Calculated properties

| crystal | space group | case | functional | remark | E$_{surf}$ [J/m²] |
|---|---|---|---|---|---|
| BSi2As | I-42d | (110) surface, 7.2 Å film | PET-MAD-S 1.6 (machine-learned potential) | - | 1.56 |
| (100) B$_2$Ru surface | Pmmn | 4.3 Å thick | PBEsol | - | 3.08 |
| (010) orthorhombic SnTi$_3$ surface | - | 10.4 Å thick | HSE06 | doubtful: it includes the strain energy of another functional's geometry | 1.79 |
| (101) CuSn$_4$ surface | P4/nbm | 8.6 Å thick | LDA | - | 0.67 |